optB86b-vdW on r²SCAN geometries gives Y migration by the vacancy mechanism in HfC in Fm-3m (on Hf's site, paired with a vacancy of Hf, rich limits set by the pure elements or spontaneous vacancies, ignoring other compounds) (remark: the same calculation in r2SCAN missed its lab check; a lower path may be missing; diffusion in real samples may be far faster) a diffusion activation energy at the equilibrium vacancy concentration under Hf-rich conditions of 12.67 eV and a diffusion activation energy at the equilibrium vacancy concentration under C-rich conditions of 11.26 eV.